At the the study of adsorption in HSE06+D4 (starting from r²SCAN+rVV10's structures) level, the (110) tetragonal AgHg2BSe4 surface (space group I-4, No. 82) shows an adsorption energy of CO by HSE06+D4 of -0.47 eV.
At the the study of adsorption in HSE06+D4 (starting from r²SCAN's structures) level, the (10-11) rhombohedral cesium manganese chloride surface (space group R-3m, No. 166) shows an adsorption energy of CO by HSE06+D4 of -0.22 eV.
According to the study of adsorption in HSE06+D4 (starting from r²SCAN's structures), the (100) orthorhombic Ti3GeO8 surface (space group Cmmm, No. 65) (slab: large) has an adsorption energy of CO by HSE06+D4 of -0.60 eV.
At the the study of adsorption in HSE06+D4 (starting from r²SCAN's structures) level, the (010) orthorhombic Ag2HgSiO4 surface (space group Fmm2, No. 42) shows an adsorption energy of CO by HSE06+D4 of -1.17 eV.
At the the study of adsorption in HSE06+D4 (starting from r²SCAN's structures) level, the (110) orthorhombic Ca5Al2Sb6 surface (space group Pbam, No. 55) (slab: large) shows an adsorption energy of CO by HSE06+D4 of -1.07 eV.
At the the study of adsorption in HSE06+D4 (starting from r²SCAN+rVV10's structures) level, the (0001) trigonal Mn3Si2Se6 surface (space group P-31c, No. 163) shows an adsorption energy of CO by HSE06+D4 of -0.70 eV.
At the the study of adsorption in HSE06+D4 (starting from r²SCAN+rVV10's structures) level, the (010) orthorhombic CuPtSbS2 surface (space group Cmc21, No. 36) shows an adsorption energy of CO by HSE06+D4 of -0.78 eV.
According to the study of adsorption in HSE06+D4 (starting from r²SCAN's structures), the (110) surface of Zn3Ta2O8 (space group C2/c) has an adsorption energy of CO by HSE06+D4 of -0.62 eV.
At the the study of adsorption in HSE06+D4 (starting from r²SCAN's structures) level, the (100) spinel silver molybdate surface shows an adsorption energy of CO by HSE06+D4 of -0.67 eV.
According to the study of adsorption in HSE06+D4 (starting from r²SCAN+rVV10's structures), the (001) surface of Hg4CdTeSe4 (space group I-4m2) (remark: on one of two sides that nearly tie) has an adsorption energy of CO by HSE06+D4 of -0.18 eV.
According to the study of adsorption in HSE06+D4 (starting from r²SCAN+rVV10's structures), the (010) orthorhombic ordered Bi2Se1.5S1.5 surface (space group Pmc21, No. 26) has an adsorption energy of CO by HSE06+D4 of -0.19 eV.
At the the study of adsorption in HSE06+D4 (starting from r²SCAN's structures) level, the (100) cubic KPaO3 surface (space group Pm-3m, No. 221) shows an adsorption energy of CO by HSE06+D4 of -0.44 eV.
According to the study of adsorption in HSE06+D4 (starting from r²SCAN's structures), the (0001) rhombohedral K3Ag3As2 surface (space group R-3m, No. 166) has an adsorption energy of CO by HSE06+D4 of -0.29 eV.
According to the study of adsorption in HSE06+D4 (starting from r²SCAN's structures), the (010) orthorhombic molybdenum borocarbide surface (space group Cmcm, No. 63) has an adsorption energy of CO by HSE06+D4 of -1.62 eV.